Calculated properties

Compound & Space group & Functional & Result \\
\hline
NaLiOsCl$_6$ & P$\bar{3}$1c & r2SCAN & energy separation to the next valence band of the same spin 0.00 eV \\
ZnMnIn$_2$Br$_6$ & P1 & r²SCAN+U+rVV10 & energy separation to the next valence band of the same spin 0.01 eV \\
Ra$_2$Cu$_2$NpS$_5$ & C2/m & r2SCAN & energy separation to the next valence band of the same spin 0.02 eV \\
LiGdAuIn & F$\bar{4}$3m & r2SCAN & energy separation to the next valence band of the same spin 0.38 eV \\
CrGeWO$_6$ & P4$_2$nm & r²SCAN+U & energy separation to the next valence band of the same spin 0.21 eV \\
RbKRhCl$_6$ & P312 & r²SCAN+rVV10 & energy separation to the next valence band of the same spin 0.01 eV \\
NaCa$_2$PuF$_8$ & I4/mmm & r2SCAN & energy separation to the next valence band of the same spin 0.26 eV \\
SrCu$_2$(BO$_3$)$_2$ & I$\bar{4}$2m & r2SCAN & energy separation to the next valence band of the same spin 0.13 eV \\
Na$_2$AlCrF$_8$ & Cmmm & r²SCAN+U & energy separation to the next valence band of the same spin 0.00 eV; energy distance to the opposite-spin VBM 1.79 eV \\
CrMoSe2S2 & P-6m2 & r²SCAN+rVV10 & energy separation to the next valence band of the same spin 0.16 eV \\
Li$_3$GdP$_2$ & P$\bar{3}$m1 & r2SCAN & energy separation to the next valence band of the same spin 0.06 eV \\
C$_{14}$H$_8$Cl$_2$CuO$_4$ & P2$_1$/c & r²SCAN+rVV10 & energy separation to the next valence band of the same spin 0.06 eV \\